DFT results

Formula & Space group & Case & Theory & Remark & Result \\
\hline
Cu2SnO3 & Imm2 & (100) surface, ending in Cu2SnO3 over Cu2SnO3 & r²SCAN & - & Cu surface-atom displacement along the outward normal, referenced to the slab center -0.30 Å; Sn surface-atom displacement along the outward normal, referenced to the slab center 0.26 Å \\
CrGeSbO6 & No. 102 & (110) facet, outermost layer 3 O, subsurface Cr2Ge2Sb2O6, from the bulk band edges & HSE06 & - & E_vac − E_CBM 5.05 eV \\
Sr2IrAl & R3m & - & r2SCAN+rVV10 & - & computed E_gap 0.00 eV \\
monoclinic HfO2 & No. 14 & C substitutional on O complexed with a C substitutional on O (C_O–C_O) & r²SCAN & C_O–C_O(+4) has rearranged away from the named sites; a level of C_O–C_O may be missing & metastable trap level E_t − E_v (+5/+4) 0.02 eV; metastable trap level E_t − E_v (+4/+3) 1.93 eV \\
SnHf3Sr4O12 & No. 2 & (001) facet, outermost layer 2 O, subsurface HfSn, from the bulk band edges & HSE06 & - & ionization potential (IP) 6.70 eV \\
wurtzite GaN & P63mc & Mn on Ga's site next to Sn on Ga's site & r²SCAN & - & trap level E_t − E_v (+2/+1) 0.36 eV; trap level E_t − E_v (+1/0) 1.03 eV \\
Mo4Na3K5O16 & No. 1 & Nd substitutional on Na (Nd_Na), Wyckoff position 1a (0.72, 0.38, 0.59) & r2SCAN with HSE06 band edges & further charges may be stable; 4f levels left out & trap level E_t − E_v (+2/+1) 4.52 eV; trap depth E_c − E_t (+2/+1) 1.36 eV; trap level E_t − E_v (+1/0) 5.00 eV; donor ionization energy (+1/0) 0.88 eV \\
Zr2Se0.5S0.5 & No. 58 & randomly mixed alloy & r²SCAN & - & E_f -1.15 eV atom⁻¹ \\
wurtzite AlN & P63mc & B on Al's site next to a vacancy of N & HSE06 & B_Al–v_N can rearrange into a lower defect & binding energy for E_F at the VBM (positive = bound) 1.57 eV; binding energy for E_F at midgap (positive = bound) 1.09 eV; binding energy for neutral pair from neutral constituents (positive = bound) 0.70 eV \\
Gd2SrO4 & No. 62 & (001) facet, outermost layer O, subsurface O and Sr & r²SCAN & - & computed surface band gap 3.45 eV \\
CuY3GeS7 & No. 173 & Sb substitutional on Ge (Sb_Ge), in the growth environment that most promotes this defect & r2SCAN with HSE06 band edges & - & formation energy ΔE_f with the Fermi level at the center of the bandgap 1.29 eV \\
Cu4BaS3 & No. 63 & vacancy on the Ba sublattice (V_Ba), in the growth environment that most promotes this defect & r2SCAN with HSE06 band edges & The perfect crystal gains by a distortion that a defect or a carrier set off in another calculation, so it is probably unstable at 0 K, and these numbers are for the undistorted form & charge-state 0 formation energy (E_F at the VB maximum) 1.18 eV; charge-state -1 formation energy (E_F at the VB maximum) 1.19 eV; charge-state -2 formation energy (E_F at the VB maximum) 1.25 eV \\
C & No. 227 & C self-interstitial complexed with a substitutional Al impurity (C_i–Al_C) & HSE06 & - & binding energy for (Al_C–C_i)⁰ formed from Al_C⁻¹ + C_i⁺¹ (positive = bound) 2.86 eV; binding energy for (Al_C–C_i)⁻¹ formed from Al_C⁻¹ + C_i⁰ (positive = bound) 1.46 eV; binding energy for (Al_C–C_i)⁻² formed from Al_C⁻¹ + C_i⁻¹ (positive = bound) 1.72 eV \\
Ba3RhC3N3 & No. 176 & (10-10) facet, outermost layer N, subsurface Ba & r²SCAN & - & tensile surface stress τ averaged over in-plane directions 0.4 N/m \\
orthoenstatite MgSiO3 & - & Li substitutional on Mg (Li_Mg), 8c lattice site at (0.14, 0.12, 0.51) in reduced coordinates & DD-RSH-CAM & further charges may be stable & acceptor ionization energy (0/-1) 2.96 eV; trap depth E_c − E_t (0/-1) 6.25 eV \\
AlScMgO4 & No. 160 & (11-20) facet, outermost layer AlScMgO4, subsurface AlScMgO4 & r²SCAN & - & Mg surface-atom displacement along the outward normal, referenced to the slab center 0.00 Å; Sc surface-atom displacement along the outward normal, referenced to the slab center -0.23 Å; Al surface-atom displacement along the outward normal, referenced to the slab center -0.20 Å \\
SnPbTe2 & No. 160 & antisite Sn on the Pb sublattice (Sn_Pb), in the growth environment that most promotes this defect & r2SCAN+rVV10 with HSE06 band edges & further charges may be stable & formation energy ΔE_f with the Fermi level at the center of the bandgap 0.02 eV \\
zinc-blende Si0.5Ge0.5 & - & vacancy on the Ge sublattice complexed with a B substitutional on Ge (V_Ge–B_Ge), long-range-ordered alloy & HSE06 & B_Ge–v_Ge(-2) can rearrange into a lower defect; B_Ge–v_Ge(-3) can rearrange into a lower defect; at or just beyond a band edge in HSE06 & trap level E_t − E_v (-2/-3) 1.09 eV; trap depth E_c − E_t (-2/-3) 0.01 eV \\
AlLa2Sb4 & No. 115 & (001) facet, outermost layer half a plane of Al, subsurface Sb & r2SCAN+rVV10 & - & tensile surface stress τ averaged over in-plane directions 0.3 N/m \\
AlInCu2SeS3 & No. 1 & (10-1) facet, outermost layer Cu, subsurface Se, from the bulk band edges & HSE06 & - & ionization potential (IP) 6.04 eV \\
Mg7NiO8 & P4/mmm & (001) surface, ending in Mg2O2 over Mg2O2 and MgNiO2, from the bulk band edges & HSE06 & - & ionization potential (IP) 5.67 eV \\
Cd2HgMgS4 & No. 121 & vacancy on the Mg sublattice (V_Mg) & DD-RSH-CAM & - & trap level E_t − E_v (+4/+2) 0.65 eV; trap depth E_c − E_t (+4/+2) 2.14 eV; trap level E_t − E_v (+2/0) 1.24 eV; trap depth E_c − E_t (+2/0) 1.55 eV; trap level E_t − E_v (0/-2) 1.74 eV; trap depth E_c − E_t (0/-2) 1.06 eV \\
TeO3 & R-3c & Cl on O's site & HSE06 & - & trap level E_t − E_v (+1/0) 2.89 eV; donor ionization energy (+1/0) 0.04 eV \\
hexagonal beta-CuSCN & - & Cl substitutional on S (Cl_S) & r2SCAN with HSE06 band edges & - & acceptor ionization energy (0/-1) 1.05 eV; trap depth E_c − E_t (0/-1) 2.15 eV \\
B2 ThTe & - & (111) facet, outermost layer half a plane of Te, subsurface Th & r2SCAN+rVV10 & - & work function φ 3.34 eV \\
Be2Na4K2O5 & No. 136 & F substitutional on O (F_O), lattice site 8j, frac. coords. 0.23 0.23 0.36, grown under conditions where the defect forms most readily & r2SCAN with HSE06 band edges & further charges may be stable & formation energy ΔE_f with the Fermi level at the center of the bandgap 0.27 eV \\
BaZnP2O7 & P-1 & (010) surface, ending in O over O and O & r²SCAN & - & surface energy σ 0.38 J m-2 \\
half-Heusler RuNbSb & No. 216 & N substitutional on Sb (N_Sb) & r2SCAN with HSE06 band edges & - & acceptor ionization energy (0/-1) 0.73 eV; trap depth E_c − E_t (0/-1) 0.29 eV \\
MoTeO6 & No. 148 & H in an interstitial position (H_i) & HSE06 & - & trap level E_t − E_v (+1/-1) 2.67 eV; trap depth E_c − E_t (+1/-1) 0.21 eV \\
S4I2O15 & P1 & - & r2SCAN+rVV10 & - & energy above the convex hull 0.0 meV/atom; E_coh per atom 3.77 eV atom⁻¹; mass density 3.48 g/cm^3; E_form (SOC) -1.008 eV atom⁻¹ \\
lammerite (Cu3As2O8) & - & (100) facet, outermost layer Cu, subsurface half a plane of O and O, from the bulk band edges & HSE06 & - & E_vac − E_CBM 3.69 eV \\
Ga10NiLa2 & No. 139 & diffusion of interstitial Ga, path: the easiest & r2SCAN on a learned potential's paths & - & migration barrier E_m 0.64 eV \\